Computed values

- triclinic C6H4AgN5(011) slab in P-1, terminated by H over CH, CH, C and CN, from the bulk band edges: HSE06 ionisation energy 6.13 eV
- rhombohedral In3CrF6(12-32) slab in R-3, terminated by In over F (out of InF2), F, InF (out of InF2), 2 F and F: r2SCAN+U direction-averaged surface stress (tensile positive) 0.3 N/m